First-principles data

crystal & space group & case & functional & remark & result & lab value \\
\hline
Al$_2$Ga$_4$P$_3$Sb$_3$ & Pm & B incorporated on the Ga sublattice (B$_{Ga}$) (next to 1 P and 3 Sb), substituted fraction x = 1/8 & PBEsol & - & substitution energy 1.0 eV & - \\
ordered Sc$_{4.5}$Al$_{1.5}$N & P$\bar{3}$m1 & neutral missing Sc atom (v$_{Sc}$) (13-fold site), 28 atoms per supercell & mBEEF & - & density of states within about 0.4 eV of the Fermi level 0.676 states/eV per atom & - \\
AgI (silver monoiodide) & P6$_3$mc & neutral missing Ag atom (v$_{Ag}$) (site 2 of 2), 32 atoms per supercell & rVV10 & - & calculated widest gap near the Fermi level 1.262 eV; calculated gap between filled and empty levels 0.000 eV & undoped AgI (wurtzite, P63mc): band gap 2.8 eV (300 K) \\
moissanite-6H (carborundum) & - & Cu incorporated on the Si sublattice (Cu$_{Si}$) (site 1 of 3), substituted fraction x = 1/24 & r2SCAN & - & substitution energy 5.0 eV & - \\
Al$_2$GaCuRh$_2$Hf$_3$ & Cm & neutral missing Hf atom (v$_{Hf}$) (site 2 of 2), 27 atoms per supercell & HSE06 & - & density of states within about 0.4 eV of the Fermi level 0.379 states/eV per atom & - \\
ordered Ba$_{1.5}$Ca$_{1.5}$Mg & C2/m & - & BEEF-vdW & - & calculated band gap 0.0 eV & - \\
MoTiSe$_2$Te$_2$ & P3m1 & I incorporated on the Te sublattice (I$_{Te}$) (next to 3 Mo), 12.5% I doping & r²SCAN+rVV10 & - & density of states within about 0.4 eV of the Fermi level 0.508 states/eV per atom & - \\
Mo$_2$Ti$_2$N$_3$ & I4/mmm & (100) facet, t$_{film}$ = 6.3 Å & r2SCAN & - & surface energy 1.8 J/m2 & - \\
LiUN2 & I41/amd & (001) surface, 16.5 Å film & PBEsol+SOC & doubtful & density of states within about 0.2 eV of the Fermi level 1.214 states/eV per atom; largest spin moment on one atom 0.662 μB; largest orbital moment on one atom, in size 0.703 μB & - \\
RhTi$_5$Sb$_2$ & I4/mcm & - & PBEsol & - & formation energy -0.6 eV/atom & - \\
Co$_9$MnV$_2$ & P4/mmm & - & MACE-MPA-0 (machine-learned potential) & - & shear modulus (Hill average) 101.7 GPa; Young's modulus (Hill average) 257.8 GPa; elastic constant C11 271.3 GPa; elastic constant C12 147.9 GPa; elastic constant C13 140.7 GPa; elastic constant C33 260.6 GPa & - \\
AgBSe$_2$ & P$\bar{1}$ & 2D sheet, 1L & PBEsol+D3(BJ) & - & electron affinity 4.0 eV & - \\
B$_5$N$_3$P$_2$ & Imm2 & neutral missing B atom (v$_{B}$) (next to 3 N), 70-atom simulation cell, with respect to the elemental phases & PBEsol & doubtful: the cell isn't fully relaxed & formation energy 2.3 eV & - \\
LaCaSe$_2$ & P4/mmm & K incorporated on the La sublattice (K$_{La}$), 25% K doping & PBEsol & - & density of states within about 0.4 eV of the Fermi level 0.286 states/eV per atom & - \\
orthorhombic barium vanadium trisulfide & - & (010) facet, t$_{film}$ = 11.4 Å & HSEsol & - & calculated band gap 0.0 eV & - \\
InCuPdRh & F$\bar{4}$3m & Ag incorporated on the Rh sublattice (Ag$_{Rh}$), substituted fraction x = 1/8 & r²SCAN+D3(BJ)-ATM & doubtful & substitution energy 0.8 eV & - \\